Simulation summary

r²SCAN+rVV10 gives Cd2ZnTe3 [No. 9] a fraction of the Wulff shape covered by the predominant {hkl} family of 33 % and a sphericity Ψ of the equilibrium particle shape of 0.90.
r²SCAN+rVV10 gives Ta2Nb5 [No. 139] (remark: 54% if the elements aren't told apart) a fraction of the Wulff shape covered by the predominant {hkl} family of 36.3 %.
DFT-r2SCAN gives MnCo3Si4 [R3] (remark: 40% if the elements aren't told apart) a fraction of the Wulff shape covered by the predominant {hkl} family of 26 %.
DFT-r2SCAN gives Fe14CoGa [No. 65] (remark: 43% if the elements aren't told apart) a fraction of the Wulff shape covered by the predominant {hkl} family of 27 %.